Calculated properties

low quartz (SiO<sub>2</sub>), nitrogen–lithium defect pair (N<sub>O</sub>–Li<sub>i</sub>), spin-polarized, total moment 1 μB at charge state -1 and 0 μB at charge state -2, not the lowest-energy structure but a metastable one at charge state -2 by HISS (remark: one charge is never the lowest (negative U); a lower electronic state was found; the pair isn't bound at some charges; such values missed their lab check) -> vertical optical transition energy for electron ionization at q = -2 3.36 eV, vertical emission energy for radiative hole capture at charge state -2 5.61 eV
Ir in No. 225, randomly distributed substitutional F on Ir sites, mean over directions with stationary atoms, 2.9 defects for every 100 sites of the host lattice by r²SCAN + Kubo-Greenwood on PBEsol geometries (remark: many defects may have changed form on relaxing; not fully relaxed) -> residual electrical resistivity 14.5 uOhm cm, ratio of residual resistivity ρ<sub>0</sub> to defect content 5.0 μΩ cm per % of sites
gas-phase dissociative electron attachment e⁻ + SiH3(NsBu2) → SiH3⁻ + NsBu2 by CCSD(T)//ωB97X-D3(BJ) (remark: not checked against measurements) -> minimum energy thermochemically required for the reaction at 0 K 2.34 eV
alpha-Al2O3 in R-3c, Ga on Al's site next to Hf on Al's site, charge 0, spin 1/2, about C3 symmetry, nucleus: Ga with 3 O at 1.87 Å, part of the defect and with the most spin by DFT-HSE06 (remark: this charge is never the stable one) -> e²qQ/h for ⁶⁹Ga -4.19 MHz, quadrupolar asymmetry parameter η<sub>Q</sub> 0.00, Voronoi spin population of the atom 0.332 electrons, s contribution to the site's PAW-sphere spin magnetisation 0.188 electrons, spin-up minus spin-down p occupation in the atom's PAW sphere 0.114 electrons, N<sub>d</sub>↑ − N<sub>d</sub>↓ in the atom's PAW sphere 0.012 electrons
gallium vacancy near the interface of SiO<sub>2</sub> with the (1-100) surface of GaN, interface 2, 6.2 Å into GaN, 4×N coordination by DFT-HSE06 (remark: one site in one model) -> total spin magnetisation in charge state -1 2 μ_B, minimum nitrogen–nitrogen separation across the vacancy in the -1 charge state 3.44 Å, Hirshfeld spin population of the most spin-polarized atom, N, charge state -1 0.74 μ_B
silicon-rich hydrogenated amorphous silicon nitride (SiN:H) with 13% H (modelled as Si52N56H16), reaction Si-H + HBr → Si-Br + H2 of one molecule with one Si-H bond, at one 1.48 Å bond picked as typical, with the attacked Si bonded to 1 H, 2 N and 1 Si, and the leaving H to 1 Si, with the molecule beside it, before it reacts by r²SCAN+rVV10 (remark: the glass is a bond-switching model; other bonds change too; the molecule is no longer intact at the start) -> r(Si_attacked–H_leaving) 5.47 Å, d(Si–Br) between the attacked atom and the Br from the molecule 3.69 Å, distance between the attacking molecule's bromine and the transferring hydrogen 2.76 Å, leaving-H to transferred-H distance 4.25 Å
orthorhombic (Pca2_1) Hf<sub>0.5</sub>Zr<sub>0.5</sub>O<sub>2</sub>(001) ferroelectric capacitor with Mo(110) electrodes at zero bias, 8 cation planes thick, ordered alloy, bcc Mo strained to fit the film, abrupt single-domain model, polarization counted from cubic fluorite, with Sr in place of all the outermost cations and 1 O removed for each outermost cation at its top interface, polarized away from the top interface by TASK on r²SCAN+rVV10 geometries (remark: not checked against measurements) -> ΔΦ<sub>Bn</sub> (top interface, vs. stoichiometric interface) 0.65 eV
the aqueous cleavage of the Si-N bond of Si(OH)3-NHSi(NH2)3 (a cluster model of silicon nitride) by F⁻, 3 further explicit waters, etchant at 1 mol/L, associative path by ωB97M-V/C-PCM//B3LYP-D4 (remark: this method missed its lab check) -> Gibbs free energy of the product complex relative to the separated reactants at 25 °C 4.5 kJ/mol
vitreous Ga<sub>2</sub>O<sub>3</sub>, reaction Ga-O + H2 → Ga-H + H-O of one molecule with one Ga-O bond, at a typical 1.84 Å bond making Ga–O–Ga angles of 99° and 129°, target Ga bonded to 5 O, leaving O to 3 Ga by r²SCAN on r²SCAN+rVV10 geometries (remark: barely checked against measurements; a learned potential made the glass; other bonds change too; probably about 0.2 eV too low, to judge by coupled cluster on molecules; the search is unsure in glasses with a metal; reducing the cations instead may be far more favourable; the attacked bond doesn't fully break) -> E(TS) − E(free molecule) − E(empty glass) 2.24 eV, activation energy E<sub>a</sub> from the lowest-energy pre-reaction state at the bond 2.08 eV
interstitial H in amorphous In-Mg-O with an In/Mg atomic ratio of 5/1, Fermi energy at E<sub>C</sub>, chemical potential set by ½H<sub>2</sub> by DFT-r2SCAN (remark: a learned potential made the glass; the activation energy is too high, to judge by measurements on In-Ga-Zn oxides) -> spread (σ) between samples of the lowest formation energy plus long-range migration barrier, charge +1 0.11 eV
zinc-blende BN, magnesium–magnesium defect pair (Mg<sub>B</sub>–Mg<sub>B</sub>), charge -1, spin 1/2, about C2v symmetry, nucleus: B with 4 N at 1.53 to 1.58 Å, 4.05 Å from the atom with the most spin, mean of 2 alike by DD-PBE0 on HSE06 geometries -> ¹¹B Fermi contact term A<sub>iso</sub> -2.20 MHz, A<sub>dip</sub>(¹¹B) (A∥ = A<sub>iso</sub> + 2A_dip) 1.03 MHz, e²qQ/h for ¹¹B -0.37 MHz, Voronoi spin population of the atom 0.003 electrons
InGaZnO4 (R3m) with Sb on 11.1% of the Ga sites (1.4×10²¹ cm⁻³), crystal with Ga and Zn in separate layers, periodic array of neutral dopants, at the undoped r2SCAN lattice, site symmetry m, no spin-orbit coupling by HSE06 on r²SCAN geometries (remark: not checked against measurements) -> computed undoped band-gap energy E<sub>g0</sub> 2.995 eV
zinc-blende SiGe in F-43m, Mn on Si's site, an ordered alloy, charge -1, spin 2, about Cs symmetry, nucleus: Ge with 3 Si at 2.37 to 2.38 Å and 1 Mn at 2.46 Å, 2.46 Å from the atom with the most spin by DFT-HSE06 (remark: may be spin-contaminated) -> Voronoi spin population of the atom 0.003 electrons, s contribution to the site's PAW-sphere spin magnetisation -0.007 electrons, spin-up minus spin-down p occupation in the atom's PAW sphere -0.025 electrons, N<sub>d</sub>↑ − N<sub>d</sub>↓ in the atom's PAW sphere 0.007 electrons
Sb in place of one N atom 0.8 Å below the N-terminated ε-TaN(10-11) surface, Sb relaxes off the site by rev-vdW-DF2 (remark: this method missed its lab check on pure metals) -> N→Sb substitution energy, Sb from gaseous SbH<sub>3</sub> minus 3/2 H<sub>2</sub>, N to gaseous NH<sub>3</sub> minus 3/2 H<sub>2</sub> -0.47 eV, segregation energy relative to the equivalent site 4.8 Å below the surface (negative if this site is favored) -8.94 eV
amorphous InGaZnO4 of low density (5.53 g/cm³), O atom (neighbours Zn at 1.89 Å (which has 4 O), Zn at 1.91 Å (4 O), In at 2.13 Å (6 O)), defect-free, quenched sample 8, 1 eV broadening, energy scale calibrated to ZnO's measured peak by r²SCAN with a full core hole (remark: not checked against measurements; a learned potential made the glass) -> oxygen K-edge photoabsorption cross section at peak 1 of 3 0.91 Mb, σ<sub>peak</sub> (O K-edge, 2nd of 3 peaks) 0.84 Mb, O K-edge XANES intensity at the top of peak 3 of 3 (as a cross section) 0.73 Mb
Ru in P63/mmc, Pd on Ru's site at the basal ⟨a⟩ edge dislocation, Burgers vector 1/3⟨11-20⟩, line along ⟨1-100⟩, glide plane (0001), one defect per 9.3 Å of line by DFT-PBEsol (remark: the same calculation in r2SCAN missed its lab check in other metals) -> segregation energy to the dislocation, sign chosen so that positive means attraction 0.79 eV
gaseous Hf(EtCp), name: (ethylcyclopentadienyl)hafnium by CCSD(T)//ωB97X-D3(BJ) (remark: not checked against measurements; spin-contaminated; a ground state's spin is unsure) -> adiabatic ionization energy (AIE) 6.03 eV, adiabatic EA 0.40 eV
C in Fd-3m, Mg on C's site next to a vacancy of C, charge -1, spin 3/2, about C2h symmetry, nucleus: C with 4 C at 1.53 to 1.55 Å, 2.41 Å from the atom with the most spin, mean of 4 alike, the lower in isotropic coupling's size of 2 such by PBEsol on HSE06 geometries (remark: the ground state is unsure; not a gapped ground state in this method) -> isotropic HFCC for ¹³C 6.07 MHz, ¹³C anisotropic hyperfine parameter b (A∥ = a + 2b) 1.20 MHz, Voronoi spin population of the atom 0.026 electrons
RuTi in No. 221, Fe impurity, chemical-potential range limited by precipitation of the pure elements or by vacancies forming spontaneously, without other compounds as competing phases by DFT-r2SCAN (remark: this method missed its lab check; this route is in doubt) -> equilibrium activation energy for diffusion by the Ru vacancy mechanism, relative to its most stable site (Ru-rich limit) 8.42 eV, equilibrium activation energy for diffusion by the Ti vacancy mechanism, relative to its most stable site (Ru-rich limit) 4.95 eV, equilibrium activation energy for diffusion by the Ru vacancy mechanism, relative to its most stable site (Ti-rich limit) 5.41 eV, equilibrium activation energy for diffusion by the Ti vacancy mechanism, relative to its most stable site (Ti-rich limit) 8.72 eV
bare Co(0001) surface, surface Co atom (bonded to 9 Co, and to Al of the adsorbate; 0.1 Å above the adsorbate-free surface's top heavy atom; one of 2 alike) beside intact adsorbed AlEt3, adsorbate coverage of 1.19 per nm² by r²SCAN ΔSCF on r²SCAN+rVV10 geometries (remark: its lab check passed, but had no case like this; partly dissociated, with a bond stretched by over 18%; at best metastable, as a reacted form is lower; about the mean of a spin-split line) -> Co 2p3/2 relative binding energy (substrate line set to zero) -0.08 eV, initial-state term of ΔE<sub>B</sub>(Co 2p3/2) relative to the substrate line -0.15 eV, final-state contribution to the Co 2p3/2 core-level shift relative to the substrate peak 0.07 eV
ZnTe in F-43m, Bi on Zn's site, in its lowest form at each charge by DFT-HSE06 (remark: not checked against measurements) -> thermodynamic transition level ε(0/-1) relative to the valence band maximum at a hydrostatic volumetric strain of -1.5% 1.785 eV, thermodynamic transition level ε(0/-1) relative to the valence band maximum at a hydrostatic volumetric strain of +1.5% 1.765 eV, ε(0/-1) − E<sub>VBM</sub> at -2% (001) biaxial strain, lowest-energy orientation 1.695 eV, ε(0/-1) − E<sub>VBM</sub> at +2% (001) biaxial strain, lowest-energy orientation 1.643 eV, thermodynamic transition level (0/-1) relative to the valence band maximum, uniaxial stress along [110] giving -1% strain, energetically preferred orientation 1.728 eV, thermodynamic transition level (0/-1) relative to the valence band maximum, uniaxial stress along [110] giving +1% strain, energetically preferred orientation 1.746 eV
interstitial Sn in amorphous Zr<sub>2</sub>Al<sub>2</sub>O<sub>7</sub>, total charge +3, E<sub>F</sub> halfway between the band edges, sample mean over cells with the metal at each cell's lowest-energy site by DFT-r2SCAN (remark: not checked against measurements; a learned potential made the glass) -> incorporation energy with respect to bulk Sn 2.01 eV, incorporation energy relative to an isolated Sn atom -1.12 eV
Al<sub>2</sub>O<sub>3</sub>-covered GaN(0001), interstitial H (charge +1; 1.3 Å into the GaN from the interface at the Ga face (0001) of GaN; nearest its centre are H at 0.0 Å, N at 1.0 Å and Ga at 2.1 Å) in a stack by PBEsol on HSE06 geometries (remark: atoms' shifts narrowly missed their lab check; one small model of the interface; the glass has partly ordered) -> defect-induced N 1s core-level binding-energy shift without final-state effects, for an individual atom 1.0 Å from the defect centre 0.60 eV, defect-induced Ga 2p core-level binding-energy shift without final-state effects, for an individual atom 2.1 Å from the defect centre 0.87 eV, defect-induced Ga 2p core-level binding-energy shift without final-state effects, for an individual atom 2.4 Å from the defect centre 0.33 eV, change in Ga 2p binding energy on introducing the defect (initial-state model, single atom, lower in value of 2 kinds of site 2.5 Å from the defect centre) 0.32 eV, initial-state contribution to the defect-induced Ga 2p binding-energy shift ΔE<sub>B</sub> of an individual atom 2.5 Å from the defect center (algebraically higher of 2 distinct shifts at that distance) 0.38 eV, defect-induced N 1s core-level binding-energy shift without final-state effects, for an individual atom 2.5 Å from the defect centre 0.45 eV
short-circuited TaN(111)/Al<sub>0.86</sub>Sc<sub>0.14</sub>N(0001)/TaN(111) capacitor with a wurtzite film and Ta-terminated electrodes, 8 cation layers, ordered alloy whose minority cations form zigzag chains, rocksalt TaN pseudomorphic to the film, single ferroelectric domain, abrupt junctions by RPBE on r²SCAN+rVV10 geometries (remark: not checked against measurements; an electrode reconstructed) -> normal component of the electric field within the film (negative if directed against the polarisation) 1.0 MV/cm